compound & space group & system & method & remark & result \\
\hline
PH3 adsorbed on the clean RuO2(110) surface & - & associative (non-dissociative) adsorption at 0.85 nm⁻² & RPBE & the slab's magnetism is unchecked; at best metastable, as a reacted form is lower in r2SCAN+rVV10 & d_min(P_ads-Ru_surf) 2.38 Å \\
aqueous cleavage of the Si-Si bond of SiH(OSiH3)2-SiH3 (a cluster model of silicon's native oxide) by HF2⁻ with NH4⁺ & - & 3 additional explicit water molecules, 1 M preassociated etchant, associative pathway & PBE0-D3(BJ)/SMD//B3LYP-D4 & this method missed its lab check; B3LYP-D4 and ωB97M-V disagree, so the saddle may be misplaced & Gibbs energy of activation at 25 °C taken as the largest increase from the reactants or any preceding minimum 78.8 kJ/mol; log10 k (Eyring, per bond, k in s⁻¹, 25 °C, 1 M preassociated etchant) -1.0 \\
amorphous HfO2 on amorphous In3GaZn2O8 & - & added Al atom (bonded to 5 O at 1.77 to 2.06 Å; 2.1 Å into the amorphous HfO2 from the interface) at an O vacancy with 2 Al in place of 2 Hf beside it (charge 0; 1.1 Å into the amorphous HfO2 from the interface) in a stack & HSE06 ΔSCF & atoms' shifts narrowly missed their lab check; one small model of the interface; includes a wider rearrangement of the stack; atoms move off their sites & core-level Al 2p binding energy (on a scale that puts the mean O 1s line of the amorphous HfO2 at 531 eV, calibrated to one measured line of each element) 74.47 eV \\
amorphous indium gallium zinc oxide with an atomic ratio of In:Ga:Zn = 2:3:1 & - & In atom (with a share of the trapped electrons; neighbours O at 2.10, 2.13 and 2.16 Å; nearest metal Ga at 2.65 Å; 1.34 Å from the defect) at an O vacancy (charge 0; the missing O was bonded to 1 In and 2 Ga; nearest metals In at 1.3 Å, Ga at 1.8 Å, Ga at 2.4 Å, In at 3.3 Å and Zn at 3.5 Å) & LAK on r2SCAN geometries & such values missed their lab check, which had only other elements; a learned potential made the glass; the sign means little, as η is near 1 & quadrupole coupling constant C_Q of ¹¹⁵In -296 MHz; ηQ 0.92 \\
diffusion of Ga along the Cu(111)–β-Si3N4(0001) coincidence boundary & - & commensurate 9:1 interface supercell, rotated 0°, Si3N4 strained -0.3%/-0.3% & r²SCAN & this method missed its lab check; an idealized interface & segregation energy from the energetically most favorable site in bulk copper (negative if exothermic) -0.15 eV \\
an O vacancy in amorphous In-Ga-Zn oxide (In:Ga:Zn = 3:1:2) & - & mean over sites & HISS & a learned potential made the glass; not checked against measurements; leaves out sites that trap nothing, so probably too deep for the whole film; some of its traps are shallow in r2SCAN, and may ionise in a larger cell & trap depth Ec − Et (0/2+) -0.03 eV \\
(0001) surface of β-Si3N4 bearing 6.0 NH2 and 6.0 NH per square nanometer & - & band of the antisymmetric Si-N stretch of NH bonded to two Si (one mode per cell) at the reacting site after the step N-H* + SiH3(NiPr2) → N-SiH3* + HNiPr2, in-plane cell area of 1.5 nm² & r2SCAN+rVV10 & the product may have lower forms & average length of the stretching bonds 1.713 Å; interatomic force constant along the bond axis, from the Cartesian Hessian 21.6 eV/Å²; relative contribution of the named vibration to the band 74 % \\
α-cristobalite SiO2(101) with a single-silanol density of 4.9 nm⁻² & - & band of the antisymmetric O-C stretch of CH bonded to two O (one mode per cell) at the reacting site after the step O-HfCl3* + HCOOH → O-HfCl2(O2CH)* + HCl (earlier: HfCl4 binds at O-H and loses Cl as HCl), in-plane cell area of 1.6 nm² & rev-vdW-DF2 & such values missed their lab check in r2SCAN+rVV10; the product may have lower forms & harm. freq. 1541 1/cm \\
Si vacancy defect near the (001) Si/Si3N4 interface & - & 3.8 Å from interface 1 into the Si, bonded to 4 Si atoms & HISS & one site in one model; a metastable level in HSE06; includes a wider rearrangement of the stack; the same calculation in HSE06 missed its lab check & (+2/+1) charge transition level above the Si VBM 0.28 eV \\
SiF3N(CH3)2 adsorbed on Ni-terminated δ-Ni2Si(100) (axes b < a < c) & - & - & r2SCAN+rVV10//rev-vdW-DF2 & the same calculation in rev-vdW-DF2 missed its lab check on binding energies & adsorption free energy in the harmonic approximation at 200 °C and 10 Pa 0.03 eV; adsorption free energy in the harmonic approximation at 300 °C and 10 Pa 0.30 eV \\
HfZrO4 & Pc & La on Zr's site next to W on Hf's site, an ordered alloy, in its lowest form at each charge & DD-r2SCAN & the supercell may bias an open shell's anisotropy; not checked against measurements & formation energy sensitivity to equibiaxial tensile strain in the (001) plane for the defect with charge 0, ∂E_form/∂ε -178 meV/%; strain derivative of the defect formation energy under uniaxial tension along [100], charge state 0 -41 meV/% \\
Y2O3 (amorphous) & - & one N2 molecule, lowest-energy site in one cell, centered 2.06 Å from the nearest atom of the pristine glass, shortest contact N–O 2.49 Å & r2SCAN+rVV10 & not checked against measurements; a learned potential made the glass; bonds of the glass change & incorporation energy E_inc (free-gas reference, negative means bound) 0.99 eV; zero-point vibrational energy (ZPVE) correction to the solution energy 0.07 eV \\
gas-phase ligand exchange Mo((CH3)3CN)2Cl2 + AlH3 → MoH((CH3)3CN)2Cl + AlH2Cl & - & - & PBE0-D3(BJ)//ωB97X-D3(BJ) & not checked against measurements & enthalpy of the singlet transition state for step 2 of 2 relative to the separated reactants at 298 K -107.5 kJ/mol \\
Al8As7Sb & F-43m & Ti at an interstitial site, ordered alloy & r2SCAN with HSE06 band edges & a lower state may be missing & zero-phonon line for electron capture in charge state +2 1.09 eV; reorganisation energy λ for electron capture by a centre of charge +2 0.11 eV; emission linewidth at 300 K for electron capture by the +2 charge state 0.18 eV \\
H2O* + F* → HF* + OH* step on the (100) surface of Ir & - & - & optB88-vdW//rev-vdW-DF2 & the same calculation in rev-vdW-DF2 missed its lab check; a lower minimum lies just before the saddle; the top lies below the separated reactants or products & activation barrier with respect to the separately adsorbed reactants -0.14 eV \\
amorphous indium gallium zinc oxide with an atomic ratio of In:Ga:Zn = 3:1:1 & - & O atom (bonded to 3 In, 1 Ga and 1 Zn; 3.99 Å from the defect) at an O vacancy holding one H (charge +1; as H on metal; the missing O was bonded to 4 In; nearest metals In at 2.1 Å, In at 2.3 Å, In at 2.3 Å, In at 2.5 Å and In at 3.1 Å) & r²SCAN & such values missed their lab check; a learned potential made the glass & ¹⁷O NMR quadrupolar coupling parameter C_Q 1.35 MHz; ηQ 0.31 \\
Ni3Si & Pm-3m & Co migration by the interstitial mechanism & RPBE on r2SCAN geometries & not checked against measurements & in-plane migration barrier, (010) plane 0.25 eV; 3D migration barrier 1.34 eV; highest saddle-point energy along the Co diffusion path relative to bulk Co 3.75 eV \\
BN (boron nitride) & F-43m & antisite B on the N sublattice, charge +3, spin 1/2, about C1 symmetry, nucleus: N with 4 B at 1.48 to 1.58 Å, 2.69 Å from the atom with the most spin & DD-PBE0 on HSE06 geometries & this charge is never the stable one & ¹⁴N isotropic hyperfine coupling constant 4.35 MHz; axial part b of the ¹⁴N hyperfine interaction (A∥ = a_iso + 2b) 2.08 MHz; quadrupolar coupling constant CQ for nitrogen-14 0.29 MHz; spin-up minus spin-down electron count in the atom's Voronoi cell 0.031 electrons \\
a-Ga2O3 & - & Ga atom (bonded to 4 O; to 5 O without the defect; 2.10 Å from the defect) at an O vacancy (charge +2; the missing O was bonded to 3 Ga; nearest metals Ga at 1.7 Å, Ga at 2.1 Å, Ga at 2.8 Å, Ga at 3.1 Å and Ga at 3.6 Å) & r²SCAN & such values missed their lab check; a learned potential made the glass; includes a lasting rearrangement of the glass & ⁷¹Ga C_Q -12.9 MHz; ηQ 0.41 \\
amorphous indium gallium oxide with an atomic In:Ga ratio of 2:1 & - & In atom (bonded to 5 O; 2.83 Å from the defect) at interstitial H (charge -1; as a hydroxyl; nearest metals In at 2.6 Å, In at 2.6 Å, In at 2.8 Å, In at 2.9 Å and In at 3.3 Å) & r²SCAN & not checked against measurements; a learned potential made the glass; metals trap two of the electrons, and in HSE06 such forms are almost never as stable as charge +1; without the cell's charged background, about 0.2 eV higher per unit of positive charge; with the core hole its sign may differ & initial-state indium 1s core-electron binding energy minus its mean value in the film without defects 0.23 eV; initial-state ΔBE(In 1s) vs. the same atom without the defect 0.40 eV \\
MoN & Pnma & interstitial P, P takes a site of N and pushes that atom out, under 1 bar each of PH3 and H2, if no compound forms & r2SCAN+rVV10 on rescaled r2SCAN geometries & not checked against measurements; the defect's cell may have distorted, which slightly raises its energy; the small cell strains the interstitial, raising its energy & log₁₀ solubility of P (P/host atomic ratio) at 100 °C -59.6; log₁₀ solubility of P (P/host atomic ratio) at 400 °C -32.8; log₁₀ solubility of P (P/host atomic ratio) at 800 °C -20.2 \\
amorphous InGaZnO4 generated with a cooling rate of 3 K/ps & - & O atom (neighbours Ga at 1.87 Å (which has 4 O), Ga at 1.88 Å (4 O), In at 2.21 Å (5 O)), pristine, quenched model 6, 1 eV broadening, energies calibrated against the measured ZnO peak & r2SCAN with a full core hole & not checked against measurements; a learned potential made the glass & maximum cross-section σ_max of the 1st of 2 O K-edge absorption peaks 0.91 Mb; O K-edge XAS intensity at the top of peak 2 of 2 (as a cross section) 1.10 Mb \\
monoclinic hafnia & P2_1/c & C-Ta pair (C_O–Ta_Hf), charge -1, on the O site with 4 Hf at 2.14 to 2.25 Å, atom: C with 1 Ta at 1.96 Å and 3 Hf at 2.17 to 2.22 Å, part of the defect & PBEsol ΔSCF on r2SCAN geometries & such values missed their lab check & C 1s core-level shift with respect to the carbon interstitial in the +4 charge state -10.95 eV \\
bare InN(0001)-2×2 surface with In adatoms & - & reaction C3H8(g) → CH(CH3)2* + H* (dissociative adsorption; CH(CH3)2 goes to the In adatom and H to the In rest atom) at an adatom and the nearest rest atom (bare In and bare In), A = 1.30 nm² per surface cell & r2SCAN+rVV10 & - & Bader net atomic charge on the reacting C atom, transition state -0.16 e; Bader net atomic charge on the reacting H atom, transition state -0.22 e \\